ytterbium neptunium oxide (Yb6NpO12) (space group R-3, No. 148) | r2SCAN+U | energy above hull 0.0 meV/atom | density 9.60 g/cm³
RhPt7Cu4 intermetallic (space group P-3m1, No. 164) | r2SCAN | nearest neighbours (Pt–Cu) 2.63 Å | nearest neighbours (Rh–Rh) 2.72 Å
barium iridium gold nitride (Ba2IrAuN) (space group P4/mmm, No. 123) | r2SCAN+rVV10 | quadrupole coupling size (N) 2.08 MHz | highest NQR line (N) 1.56 MHz
FePd2 intermetallic (space group I4/mmm, No. 139) | r2SCAN | log moment slope with log volume 0.19 | hydrostatic bulk modulus 177 GPa
lithium silver palladium oxide (LiAg3Pd3O8) (space group C2/m, No. 12) | r2SCAN | nearest neighbours (Pd–O) 2.00 Å | nearest neighbours (Li–O) 2.06 Å | nearest neighbours (Ag–O) 2.07 Å
CaMnPd6 intermetallic (space group P4/mmm, No. 123) | r2SCAN | formation energy -0.43 eV per atom
Ra2BiAt (space group R-3m, No. 166) | r2SCAN shifted to the HSE06 gap + SOC | refractive index at long wavelengths 2.78 | electronic permittivity 7.75 | refractive index at 589 nm 2.84 | birefringence at long wavelengths 0.075 | birefringence at 589 nm 0.512 | onset of direct absorption at 1 per μm 0.87 eV
C17H17BrO4 (space group P-1, No. 2) | r2SCAN+rVV10 | volume 9.9 Å³ per atom
barium neptunium plutonium oxide (Ba3NpPu2O9) (space group P-3m1, No. 164) | r2SCAN+U | calculated least direct gap 1.45 eV | calculated band gap with spin-orbit coupling 1.46 eV
Ca4Pd7Au6 intermetallic (space group Im-3m, No. 229) | r2SCAN | electrons per atom (filled shells, Pd 4d) 9.5 | band centre from the Fermi level (filled shells, Pd 4d) -2.61 eV | electrons per atom (filled shells, Au 5d) 9.8 | band centre from the Fermi level (filled shells, Au 5d) -4.58 eV
Ca2Ti6O11N2 (space group Cm, No. 8) | r2SCAN + SOC | r2SCAN gap with the coupling 2.69 eV
Zr2Ag3In3 intermetallic (space group Pmmm, No. 47) | r2SCAN | formation energy -0.20 eV per atom
V2CrNi6 intermetallic (space group C2/m, No. 12) | r2SCAN | plasma frequency 2.15 eV | rms Fermi velocity 1.54 ×10⁵ m/s | resistivity times mean free path 17.6 ×10⁻¹⁶ Ω m² | lowest plasma frequency 1.90 eV | highest plasma frequency 2.27 eV | resistivity times mean free path along best axis 14.9 ×10⁻¹⁶ Ω m²
La2MgRh4As3 (space group P-4m2) | r2SCAN | interband ε2 (3 eV) 13 | interband ε2 (5 eV) 7.8
PbFe2F8 (space group I-42m) | r2SCAN+U | calculated band gap 3.11 eV
Mg3CdO4 (space group Pmmm) | HSE06 | calculated least direct gap 4.39 eV | calculated band gap with spin-orbit coupling 3.44 eV